Computed values

1. CH2CHCH2* + O* → CH2CHCH* + OH* step on the (110) surface of Mo: RPBE//rev-vdW-DF2 barrier height from the separately adsorbed reactants 1.41 eV
2. the gas-phase dissociative ionization e⁻ + YCl2(OEt) → YCl(OEt) + Cl⁺ + 2 e⁻: PBE0-D3(BJ)//ωB97X-D3(BJ) (remark: not checked against measurements) thermodynamic energy threshold E_thr at 0 K 18.18 eV
3. C5F10O⁺ → CF3⁺ + CF3CFC(O)CF3 (gas phase), parent molecule: perfluoro(3-methyl-2-butanone): ωB97M-V//ωB97X-D3(BJ) (remark: not checked against measurements) dissociation energy (T = 0 K) 1.16 eV
4. the gas-phase reaction AlH2(NMe2) → AlH3 + MeN=CH2: transition-state theory on ωB97M-V//PBE0-D3(BJ) (remark: not checked against measurements; the saddle lies below the separated products) log10 k_uni (s⁻¹) in the high-pressure limit at 200 °C -4.4, log10 k_uni (s⁻¹) in the high-pressure limit at 300 °C -1.3, log10 k_uni (s⁻¹) in the high-pressure limit at 400 °C 0.9